Computed values

Calculations on a neutral yttrium vacancy (V_{Y}) in Y2CI2 in P-3m1, trigonal (cell size N_atoms = 45) with LDA (remark: doubtful: the moment doesn't fit the electron count, so bands are partly filled on this k-mesh) yield a total spin magnetic moment of the cell of 2.008 μ_B and a largest local spin magnetic moment μ_spin of 0.235 μ_B. With r2SCAN, we obtain for RuCo2Ni3Al6 in P2/m a total magnetic moment per atom of 0.09 μ_B/atom. Calculations on a (001)-oriented surface of K5HBr4 in I4/mmm, tetragonal (16.0 Å thin film) with PBEsol yield a surface energy γ of 0.12 J/m². With HSE06, we obtain for a (010)-oriented surface of MgAg2SiSSe3 in Cm, monoclinic (4.1 Å thin film) a calculated minimum direct energy gap of 3.200 eV. Calculations on cadmium on the zinc site (Cd_{Zn}) in ZrCo2Zn in P4/mmm, tetragonal (1/8 substitution) with BEEF-vdW (remark: doubtful: it includes the strain energy of another functional's geometry) yield a substitution energy of 0.88 eV. With r2SCAN, we obtain for Sn substituting for Al (4-fold site) in SrAg2Al2 in Cmme (1 in 12) a substitution energy of -0.22 eV. With HSE06, we obtain for a neutral P vacancy in SrLaPSe in R3m (28-atom cell) a calculated ε(lowest unoccupied) − ε(highest occupied) of 0.000 eV. With rev-vdW-DF2, we obtain for BaSiSe3 in C2/m, monoclinic (remark: doubtful: it includes the strain energy of another functional's geometry) an E_f of -1.13 eV per atom. Calculations on a (010)-oriented surface of InGaBP3 in Cm, monoclinic (9.1 Å thin film) with PBEsol yield a VBM depth below vacuum of 5.27 eV. With MACE-MPA-0 (machine-learned potential), we obtain for a neutral Al-on-Ag antisite in Ag3Al4 in R3 (28-atom cell, Al-rich) a defect formation energy of 0.17 eV. With r2SCAN, we obtain for a (100)-oriented surface of ZrTa2WC4 in I-4m2, tetragonal (11.2 Å thin film) an average nearest-neighbor distance ⟨dNN⟩ of 2.156 Å, a distance between the top and bottom atomic planes of the slab of 9.147 Å and a shortest nearest-neighbor distance of 2.051 Å. Calculations on a neutral Se-on-Co antisite (4-fold site) in Co5Se8 in I-4m2 (26-atom cell, Se-rich) with HSE06 (remark: doubtful: it includes the strain energy of another functional's geometry) yield a defect formation energy of 0.46 eV. With GFN1-xTB (tight binding), we obtain for phosphorus on the sulfur site (P_{S}) (site 1 of 3) in Pt3TeS3Se2 in P3m1, trigonal (1/12 substitution) an average DOS within approximately ±0.4 eV of the Fermi level of 0.284 states/eV per atom. Calculations on Zr3Ti3Ta2N2 in Fmmm, orthorhombic with r2SCAN+SOC yield a V/N of 16.2 Å³/atom. With WC, we obtain for Fe5Ni7 in C2/m (remark: doubtful: it includes the strain energy of another functional's geometry) an E_f of -0.05 eV per atom. With HSE06, we obtain for a neutral Ca vacancy in BaCaBiBr in R-3m (32-atom cell) a calculated largest gap near EF of 1.455 eV, a calculated ε(lowest unoccupied) − ε(highest occupied) of 0.248 eV, a total spin magnetic moment of the cell of 2 μ_B and a largest local spin magnetic moment μ_spin of 0.308 μ_B. With MACE-MPA-0 (machine-learned potential), we obtain for RbAlSbH in R3m, rhombohedral a V/N of 27.3 Å³/atom. With rVV10, we obtain for NbW4S10 in Cm, monoclinic a V/N of 18.7 Å³/atom. With HISS, we obtain for a (100)-oriented surface of Zr2AgAl2 in P4/mbm, tetragonal (9.9 Å thin film) (remark: doubtful: it includes the strain energy of another functional's geometry) a surface energy γ of 2.00 J/m². With LAK, we obtain for TiTaCN in R3m, rhombohedral an average DOS within approximately ±0.4 eV of the Fermi level of 0.316 states/eV per atom. Calculations on a neutral carbon vacancy (V_{C}) (site 7 of 7) in Hf3TaNb3C7 in Cm, monoclinic (42-site supercell, all Δμ = 0 relative to the elemental phases) with r2SCAN+SOC (remark: doubtful: it includes the strain energy of another functional's geometry) yield a defect formation energy of 0.10 eV. With vdW-DF-cx, we obtain for a neutral selenium vacancy (V_{Se}) (site 2 of 4) in HfTiPt2Se8 in P2/m, monoclinic (24-site supercell, all Δμ = 0 relative to the elemental phases) a defect formation energy of 2.21 eV. With PBEsol, we obtain for Al2Ga3P2As3 in Cm, monoclinic a V/N of 21.7 Å³/atom. With r2SCAN+rVV10, we obtain for a (110)-oriented surface of ScSbSe in P4/nmm, tetragonal (5.4 Å thin film) a calculated bandgap of 0.00 eV. With PBEsol, we obtain for the (100) surface of CdZn2STe2 in I-4m2 (4.2 Å film) an E_vac − E_CBM of 3.51 eV. Calculations on a neutral magnesium vacancy (V_{Mg}) in MgAu2O4 in C2/c, monoclinic (28-site supercell, all Δμ = 0 relative to the elemental phases) with PBEsol (remark: doubtful: it relaxed to a cell whose proportions differ from the given one's by over 8%) yield a defect formation energy of 8.00 eV. With HSE06, we obtain for a (101)-oriented surface of Sr2Ag in I4/mcm, tetragonal (10.5 Å thin film) an average DOS within approximately ±0.2 eV of the Fermi level of 0.763 states/eV per atom. Calculations on iodine on the selenium site (I_{Se}) (site 1 of 8) in Ta2WMoSe8 in P3m1, trigonal (1/24 substitution) with r2SCAN+D3(BJ) yield a unit-cell edge length a of 3.381 Å, a length of lattice vector c of 26.09 Å, an average distance from the dopant site to its 3 nearest neighbors of 2.810 Å and a per-atom volume change ΔV/V0 of 1.052 %. With PBEsol, we obtain for Al2CO in I-42d, tetragonal an E_f of -1.26 eV per atom. With LDA, we obtain for a neutral calcium interstitial (Ca_{i}) in Ca2Ag in Pnma, orthorhombic (supercell of 24 atoms, under calcium-rich conditions) (remark: doubtful: it includes the strain energy of another functional's geometry) a defect formation energy of 1.09 eV. With PBEsol, we obtain for Mo2As3 in P2_1/m, monoclinic a V/N of 17.4 Å³/atom. Calculations on a (100)-oriented surface of ScPd7As2 in I4/mmm, tetragonal (6.0 Å thin film) with HISS (remark: doubtful: it includes the strain energy of another functional's geometry) yield a surface energy γ of 1.19 J/m².